DFT results

- α-AlF3 (11-20), reaction Al* + F* + SiBr4(g) → AlBr* + SiFBr3(g) at a top Al atom (originally bonded to 5 F), 1.39 nm² cell: ωB97M-V//r2SCAN+rVV10 (remark: not checked against measurements) reaction energy of the ligand's uptake -0.31 eV
- (-111) facet of HfF4, reaction Hf(acac)2* + F* + Sn(acac)2(g) → Hf(acac)3* + SnF(acac)(g) at a top Hf atom (originally bonded to 6 F), 1.78 nm² cell: r2SCAN+rVV10 (remark: not checked against measurements; a state may be metastable) reaction energy of the ligand's uptake 0.23 eV
- hexacoordinate site on the (100) face of ScF3, reaction Sc(HCOO)2* + F* + HCOOH(g) → Sc(HCOO)3* + HF(g) at a top Sc atom (originally bonded to 6 F), 1.62 nm² cell: rev-vdW-DF2//r2SCAN+rVV10 (remark: not checked against measurements; a state may be metastable) reaction energy of the ligand's uptake 0.20 eV
- fluorinated m-HfO2(-111) with 18.3 F/nm², reaction HfCl2* + F* + HCl(g) → HfCl3* + HF(g) at a top Hf atom (originally bonded to 6 F; already out on the surface, 6.3 Å from its lattice site), in a rebuilt form of the surface, 1.31 nm² cell: HSE06-D3(BJ)//r2SCAN+rVV10 (remark: not checked against measurements; the surface has many rebuilt forms, and lower ones may exist; the surface is metastable, as it has a lower form) reaction energy of the ligand's uptake 0.14 eV
- MgCl2(10-14), reaction Mg* + Cl* + Hdmae(g) → Mg(dmae)* + HCl(g) (dmae = 2-dimethylaminoethoxide) at a top Mg atom (originally bonded to 5 Cl), 1.56 nm² cell: ωB97M-V//r2SCAN+rVV10 (remark: not checked against measurements) reaction energy of the ligand's uptake -0.78 eV
- a-SiO2 with 1.4 free OH/nm², reaction Si* + Hacac(g) → Si(acac)* + H* (on O) at a top Si atom (originally bonded to 4 O), 1.45 nm² cell: rev-vdW-DF2//r2SCAN+rVV10 (remark: not checked against measurements; another Si also takes a fifth neighbour, which the equation doesn't show; one patch of a glass that a learned potential made; the site is in a strained three-membered ring; the surface is metastable, as it has a lower form) reaction energy of the ligand's uptake -1.88 eV
- (01-12) facet of InF3, reaction In* + NMe3(g) → In(NMe3)* at a top In atom (originally bonded to 6 F), 1.17 nm² cell: ωB97M-V//r2SCAN+rVV10 (remark: not checked against measurements; a state may be metastable) reaction energy of the ligand's uptake -1.20 eV
- GaF3(01-12) with a single extra GaF3 formula unit, reaction Ga* + F* + SiBr4(g) → GaBr* + SiFBr3(g) at the added Ga atom (originally bonded to 6 F), 2.01 nm² cell: rev-vdW-DF2//r2SCAN+rVV10 (remark: not checked against measurements) reaction energy of the ligand's uptake -0.96 eV